First-principles data

When andalusite (Al2SiO5) is calculated with HSE06@PBE, the calculated widest band gap in the vicinity of the Fermi level is 6.668 eV and the calculated E_LUMO − E_HOMO is 6.668 eV. Measurements on it find a band gap of 9.2 eV (andalusite, 300 K, normal-incidence specular reflectance).

When Ga substituting for Ge in zinc-blende GeC (space group F-43m) (1 in 16) is calculated with r2SCAN+D3(BJ), the calculated widest band gap in the vicinity of the Fermi level is 1.917 eV and the calculated E_LUMO − E_HOMO is 0.000 eV.

We ran PBE0 on a neutral Mg antisite on the Ti site in Mg2TiSiO6 (space group R3) (supercell size: 40 atoms) and found that its calculated widest band gap in the vicinity of the Fermi level is 4.218 eV, its calculated E_LUMO − E_HOMO is 0.000 eV, its total spin magnetic moment of the cell is 2 μB and its highest spin magnetic moment among all atomic sites is 0.339 μB.

We ran WC on rutile hafnium oxide and found that its calculated widest band gap in the vicinity of the Fermi level is 3.881 eV and its calculated E_LUMO − E_HOMO is 3.881 eV. Experimentally, HfO2 (monoclinic, P21/c) has a band gap of 5.7 eV.